MACE-MPA-0 (machine-learned potential) gives RhRuZrSc (F-43m) a shear modulus (Hill average) of 65.15 GPa, a Young's modulus (Hill average) of 171.8 GPa, an elastic constant C11 of 261.2 GPa, an elastic constant C12 of 105.5 GPa, an elastic constant C44 of 57.83 GPa and a Poisson's ratio (Hill average) of 0.318. DFT (PBEsol) gives TiSiO₄ (P2/c) a shear modulus (Hill average) of 132.2 GPa, a Young's modulus (Hill average) of 339.4 GPa, a Poisson's ratio (Hill average) of 0.284, a longitudinal speed of sound in a polycrystal of 10.04 km/s and a transverse speed of sound in a polycrystal of 5.517 km/s. PET-MAD-S 1.6 (machine-learned potential) gives TiRaO₃ (Pm-3m) a shear modulus (Hill average) of 101.5 GPa, a Young's modulus (Hill average) of 248.3 GPa, an elastic constant C11 of 270.3 GPa, an elastic constant C12 of 89.24 GPa, an elastic constant C44 of 109.5 GPa and a Poisson's ratio (Hill average) of 0.223. PET-MAD-S 1.6+D3(BJ) (machine-learned potential) predicts that RhAg₂CsF₆ (R-3) has a shear modulus (Hill average) of 8.83 GPa, a Young's modulus (Hill average) of 24.69 GPa, an elastic constant C11 of 73.27 GPa, an elastic constant C12 of 56.18 GPa, an elastic constant C13 of 31.15 GPa and an elastic constant C33 of 34.26 GPa. DFT (PBEsol) gives BiCd₂Ca₂K₄Sb₃ (Fmm2) a shear modulus (Hill average) of 12.73 GPa, a Young's modulus (Hill average) of 32.08 GPa, a highest zone-centre vibration of the computed cell of 206.6 cm⁻¹, an energy of mixing from K2CaCdSb2 and K2CaCdBi2 in the P-4m2 structure of 0.898 meV/atom, a Poisson's ratio (Hill average) of 0.260 and a longitudinal speed of sound in a polycrystal of 3.051 km/s. r2SCAN meta-GGA gives Ge₃N₂O₃ (Cmcm) a shear modulus (Hill average) of 85.03 GPa, a Young's modulus (Hill average) of 221.3 GPa, a Poisson's ratio (Hill average) of 0.301, a longitudinal speed of sound in a polycrystal of 7.218 km/s and a transverse speed of sound in a polycrystal of 3.851 km/s. PET-MAD-S 1.6 (machine-learned potential) predicts that W₂VN₃ (R32) has a shear modulus (Hill average) of 149.5 GPa, a Young's modulus (Hill average) of 389.6 GPa, an elastic constant C11 of 529.9 GPa, an elastic constant C12 of 224.2 GPa, an elastic constant C13 of 201.8 GPa and an elastic constant C33 of 655.0 GPa. PET-OMat-S (machine-learned potential) predicts that NiNbZrSi₃ (Amm2) has a shear modulus (Hill average) of 73.02 GPa, a Young's modulus (Hill average) of 185.7 GPa, a Poisson's ratio (Hill average) of 0.272, a longitudinal speed of sound in a polycrystal of 6.349 km/s, a transverse speed of sound in a polycrystal of 3.554 km/s and an elastic Debye temperature of 470.8 K. PET-OMat-S (machine-learned potential) predicts that Ga₇P₄Sb₃ (R3m) has a shear modulus (Hill average) of 32.28 GPa, a Young's modulus (Hill average) of 81.43 GPa, an elastic constant C11 of 102.3 GPa, an elastic constant C12 of 32.64 GPa, an elastic constant C13 of 32.06 GPa and an elastic constant C33 of 114.0 GPa. PET-OMAD-S (machine-learned potential) gives RhAgGeS₄ (Imma) a shear modulus (Hill average) of 36.90 GPa, a Young's modulus (Hill average) of 97.72 GPa, a Poisson's ratio (Hill average) of 0.324, a longitudinal speed of sound in a polycrystal of 5.165 km/s, a transverse speed of sound in a polycrystal of 2.635 km/s and an elastic Debye temperature of 333.1 K. PET-MAD-S 1.6 (machine-learned potential) predicts that Mg₂Ca₄Sb₃As (Cm) has a shear modulus (Hill average) of 25.00 GPa, a Young's modulus (Hill average) of 61.63 GPa, a Poisson's ratio (Hill average) of 0.233, a longitudinal speed of sound in a polycrystal of 4.397 km/s, a transverse speed of sound in a polycrystal of 2.595 km/s and an elastic Debye temperature of 278.5 K. PET-MAD-S 1.6 (machine-learned potential) predicts that Na3AgAu2F6 (C2/m) has a shear modulus (Hill average) of 8.27 GPa, a Young's modulus (Hill average) of 23.30 GPa, a highest zone-centre vibration of the computed cell of 509.6 cm⁻¹, a Poisson's ratio (Hill average) of 0.408, a longitudinal speed of sound in a polycrystal of 2.909 km/s and a transverse speed of sound in a polycrystal of 1.146 km/s. PET-MAD-S 1.6 (machine-learned potential) predicts that CuK₂Cl (Cmcm) has a shear modulus (Hill average) of 11.17 GPa, a Young's modulus (Hill average) of 27.01 GPa, a Poisson's ratio (Hill average) of 0.209, a longitudinal speed of sound in a polycrystal of 3.624 km/s, a transverse speed of sound in a polycrystal of 2.198 km/s and an elastic Debye temperature of 228.2 K. MACE-MPA-0 (machine-learned potential) gives ordered Sc₀.₅In₀.₅N (R3m) a shear modulus (Hill average) of 40.37 GPa, a Young's modulus (Hill average) of 108.5 GPa, an elastic constant C11 of 193.6 GPa, an elastic constant C12 of 95.28 GPa, an elastic constant C13 of 75.32 GPa and an elastic constant C33 of 167.3 GPa. DFT (PBEsol) predicts that KGeO₆I (P312) has a shear modulus (Hill average) of 30.49 GPa, a Young's modulus (Hill average) of 78.00 GPa, an elastic constant C11 of 186.8 GPa, an elastic constant C12 of 82.21 GPa and an elastic constant C13 of 18.36 GPa. rVV10 gives CrCu₂S₄ (I-42m) a shear modulus (Hill average) of 19.51 GPa, a Young's modulus (Hill average) of 49.22 GPa, an elastic constant C11 of 109.3 GPa, an elastic constant C12 of 19.87 GPa and an elastic constant C13 of 15.22 GPa. PET-OMAD-S (machine-learned potential) gives Sc₂Y₂As₃S (Cmmm) a shear modulus (Hill average) of 52.52 GPa, a Young's modulus (Hill average) of 131.2 GPa, a highest zone-centre vibration of the computed cell of 308.6 cm⁻¹, an energy of mixing from Sc4As3S and Y4As3S in the Cmmm structure of 49.43 meV/atom, a Poisson's ratio (Hill average) of 0.249 and a longitudinal speed of sound in a polycrystal of 5.539 km/s. r2SCAN meta-GGA gives tetragonal PtO a shear modulus (Hill average) of 42.86 GPa, a Young's modulus (Hill average) of 120.5 GPa, an elastic constant C11 of 276.6 GPa, an elastic constant C12 of 139.7 GPa, an elastic constant C13 of 192.5 GPa and an elastic constant C33 of 363.2 GPa. SevenNet-l3i5 (machine-learned potential) gives Ga₂Rb₂SeTe₃ (C2) a shear modulus (Hill average) of 6.79 GPa, a Young's modulus (Hill average) of 17.99 GPa, a Poisson's ratio (Hill average) of 0.325, a longitudinal speed of sound in a polycrystal of 2.479 km/s, a transverse speed of sound in a polycrystal of 1.262 km/s and an elastic Debye temperature of 125.7 K. SevenNet-l3i5 (machine-learned potential) gives HgZnGe₂Bi₄ (I-4) a shear modulus (Hill average) of 5.25 GPa, a Young's modulus (Hill average) of 15.00 GPa, an elastic constant C11 of 41.05 GPa, an elastic constant C12 of 33.92 GPa, an elastic constant C13 of 31.48 GPa and an elastic constant C33 of 39.47 GPa. PET-OMat-S (machine-learned potential) gives NdCuP2 (I-4m2) a shear modulus (Hill average) of 60.99 GPa, a Young's modulus (Hill average) of 151.0 GPa, an elastic constant C11 of 173.3 GPa, an elastic constant C12 of 74.81 GPa, an elastic constant C13 of 55.36 GPa and an elastic constant C33 of 151.3 GPa. rVV10 predicts that AlGeTe₃ (P-31m) has a shear modulus (Hill average) of 14.49 GPa, a Young's modulus (Hill average) of 37.27 GPa, an elastic constant C11 of 82.76 GPa, an elastic constant C12 of 26.62 GPa and an elastic constant C13 of 10.94 GPa. r2SCAN meta-GGA gives AgAlSiO4 (I-4) a shear modulus (Hill average) of 33.87 GPa, a Young's modulus (Hill average) of 89.32 GPa, an elastic constant C11 of 129.2 GPa, an elastic constant C12 of 55.23 GPa and an elastic constant C13 of 65.75 GPa. PET-MAD-S 1.6+D3(BJ) (machine-learned potential) predicts that Ca3At2I4 (P-1) has a shear modulus (Hill average) of 7.48 GPa, a Young's modulus (Hill average) of 18.72 GPa, a highest zone-centre vibration of the computed cell of 202.2 cm⁻¹, an energy of mixing from CaAt2 and CaI2 in the P-3m1 structure of 19.10 meV/atom and a Poisson's ratio (Hill average) of 0.252. MACE-MPA-0 (machine-learned potential) gives AuPd₂Sc₃ (P4/mmm) a shear modulus (Hill average) of 33.44 GPa, a Young's modulus (Hill average) of 89.45 GPa, an elastic constant C11 of 127.6 GPa, an elastic constant C12 of 74.34 GPa, an elastic constant C13 of 75.18 GPa and an elastic constant C33 of 121.1 GPa. PET-OMat-S (machine-learned potential) predicts that Hf₂CuP₃ (P-4m2) has a shear modulus (Hill average) of 30.18 GPa, a Young's modulus (Hill average) of 83.67 GPa, an elastic constant C11 of 187.5 GPa, an elastic constant C12 of 93.77 GPa, an elastic constant C13 of 95.18 GPa and an elastic constant C33 of 161.6 GPa. MACE-MPA-0 (machine-learned potential) gives LuY₂La₃Sb₃As₃ (Cm) a shear modulus (Hill average) of 36.94 GPa, a Young's modulus (Hill average) of 92.08 GPa, a Poisson's ratio (Hill average) of 0.246, a longitudinal speed of sound in a polycrystal of 4.149 km/s, a transverse speed of sound in a polycrystal of 2.407 km/s and an elastic Debye temperature of 257.3 K. MACE-MPA-0 (machine-learned potential) gives ScNa₂O₆Cl (R-3) a shear modulus (Hill average) of 56.87 GPa, a Young's modulus (Hill average) of 145.7 GPa, an elastic constant C11 of 191.9 GPa, an elastic constant C12 of 85.84 GPa, an elastic constant C13 of 58.77 GPa and an elastic constant C33 of 205.3 GPa. MACE-MPA-0 (machine-learned potential) gives Al₃P₂As (Cm) a shear modulus (Hill average) of 41.28 GPa, a Young's modulus (Hill average) of 107.9 GPa, a Poisson's ratio (Hill average) of 0.307, a Vickers hardness (empirical estimate) of 6.233 GPa, a longitudinal speed of sound in a polycrystal of 7.268 km/s and a transverse speed of sound in a polycrystal of 3.836 km/s. PET-OMat-S (machine-learned potential) predicts that Na4Au2PAs (Amm2) has a shear modulus (Hill average) of 10.16 GPa, a Young's modulus (Hill average) of 27.22 GPa, a Poisson's ratio (Hill average) of 0.340, a longitudinal speed of sound in a polycrystal of 2.785 km/s, a transverse speed of sound in a polycrystal of 1.372 km/s and an elastic Debye temperature of 161.8 K. MACE-MPA-0 (machine-learned potential) predicts that YCuC2 (Amm2) has a shear modulus (Hill average) of 69.46 GPa, a Young's modulus (Hill average) of 178.1 GPa, a Poisson's ratio (Hill average) of 0.282, a longitudinal speed of sound in a polycrystal of 6.261 km/s, a transverse speed of sound in a polycrystal of 3.449 km/s and an elastic Debye temperature of 492.5 K. r2SCAN+rVV10 gives Hf₃TiS₅Se₃ (P3m1) a shear modulus (Hill average) of 22.60 GPa, a Young's modulus (Hill average) of 56.24 GPa, an elastic constant C11 of 137.0 GPa, an elastic constant C12 of 28.54 GPa and an elastic constant C13 of 9.07 GPa.